Calculated properties

formula & symmetry & system & functional & E$_{form}$ [eV atom⁻¹] \\
\hline
LaCu$_3$Sb$_2$ & C2/m & NSP calculation & r²SCAN+rVV10 & -0.45 \\